First-principles data

Compound, System, Theory, Remark, Result
Si(111) with one H on each top Si atom, "etch step (*Si)SiH2Cl + H2O(g) → *SiH + SiH2Cl(OH)(g) (H2O breaking the last Si-Si back bond), A = 1.15 nm² per surface cell", ωB97M-V//r²SCAN+rVV10, not checked against measurements, "adsorption energy before reaction (negative if bound) -0.21 eV; reaction energy (from the separated reactants to the separated products) -0.68 eV; reaction energy (from the separated reactants to the adsorbed products, before desorption) -0.92 eV; desorption energy of the gaseous product 0.24 eV"
hydroxylated wurtzite ZnO(0001) with 5.6 bridging OH/nm², "reaction O-H* + Ga(NMe2)3 → O-Ga(NMe2)2* + HNMe2 (first ligand exchange), lateral cell area of 1.08 nm²", HSE06-D3(BJ)//r²SCAN+rVV10, not checked against measurements; the polar slab has an unscreened field, "adsorption energy before reaction (negative if bound) -2.71 eV; reaction energy (from the separated reactants to the separated products) -2.33 eV; reaction energy (from the separated reactants to the separated products, at the best site found) -2.42 eV; reaction energy (from the separated reactants to the adsorbed products, before desorption) -3.21 eV; desorption energy of the gaseous product 0.88 eV"
Si₀.₅Ge₀.₅(100)(2×1) with one Cl per dimer atom, "etch step (*Si)2GeCl2 + Cl(g) → (*Si)GeCl3 + *Si• (Cl• breaking the Ge-Si back bond, from the Ge side; once the site has reacted with 1 Cl2), Ge site, starting bonds (Å): Cl 2.14, Cl 2.24, Si 2.37, Si 2.46, cell 1.22 nm²", rev-vdW-DF2//r²SCAN+rVV10, not checked against measurements; includes the strain of a crowded layer; one random arrangement of the alloy; without the halogen atom's spin-orbit coupling, adsorption energy before reaction (negative if bound) -0.41 eV
clean GaAs(001)-c(4×4)β, "reaction HCl(g) → Cl* + H* (dissociative adsorption) at the two atoms of one dimer (bare As and bare As), the dimer is the middle one of its block, 1.28 nm² cell", r²SCAN+rVV10, not checked against measurements, adsorption energy before reaction (negative if bound) -0.20 eV; reaction energy (from the separated reactants to the product) 0.52 eV